First-principles data

TlMn3S5 (P-1, triclinic) by r²SCAN -> total magnetic moment per atom 0.00 μB/atom
Na3NiCr3S8 (R-3m, rhombohedral) by r²SCAN -> total magnetic moment per atom 0.00 μB/atom
BaCu2Si2O7 (Pnma) by r²SCAN -> total magnetic moment per atom 0.00 μB/atom
Zr2Co2Ge2C (C2/m) by r²SCAN -> total magnetic moment per atom 0.29 μB/atom
Ir2FeAl (P4/mmm, tetragonal) by r²SCAN -> total magnetic moment per atom 1.11 μB/atom
K4NaZn3F12 (Im-3m, cubic) by r²SCAN -> total magnetic moment per atom 0.05 μB/atom
Mn2FeMoO6 (P1) by r²SCAN+U -> total magnetic moment per atom 0.40 μB/atom
Ba3CoN3 (P63/m) by r²SCAN -> total magnetic moment per atom 0.00 μB/atom
Ni5Ti(PO4)6 (R3, rhombohedral) by r²SCAN+U -> total magnetic moment per atom 0.06 μB/atom
NiIr (Pnma, orthorhombic) by r²SCAN -> total magnetic moment per atom 0.27 μB/atom
Mn6Co5Ni (Immm, orthorhombic) by r²SCAN -> total magnetic moment per atom 2.10 μB/atom
Sc2ZrZn (P4mm, tetragonal) by r²SCAN -> total magnetic moment per atom 0.00 μB/atom
Li7Mn5O12 (P-1, triclinic) by r²SCAN+U -> total magnetic moment per atom 0.00 μB/atom
zirconium trichloride (ZrCl3) (C2/m, monoclinic) by r²SCAN+rVV10 -> total magnetic moment per atom 0.00 μB/atom
Na2AlVF7 (Imma) by r²SCAN+U -> total magnetic moment per atom 0.00 μB/atom
RbGdMgSe3 (Cmcm, orthorhombic) by r²SCAN+rVV10 -> total magnetic moment per atom 0.00 μB/atom